DFT results

| Crystal | Space group | Functional | Remark | Top optical phonon [cm⁻¹] |
|---|---|---|---|---|
| NaNbS2 | P63/mmc | PET-OMAD-S (machine-learned potential) | without LO-TO splitting | 398 |